First-principles data

initially bare GaAs(110), after adsorbing 5.9 F per nm², 1.35 nm² cell by HSE06//r2SCAN+rVV10 (remark: a rebuilt layer, which a real surface needn't reach; r2SCAN+rVV10 missed its lab check on level shifts) => shift of the vacuum level from the unmodified surface, relative to the potential deep in the slab 1.71 eV
initially clean bixbyite Y2O3(111) with 4.6 O atoms per nm² each replaced by 2 Br, in-plane supercell area: 1.94 nm2 by RPBE//r2SCAN+rVV10 (remark: a rebuilt layer, which a real surface needn't reach) => shift of the vacuum level from the unmodified surface, relative to the potential deep in the slab 1.47 eV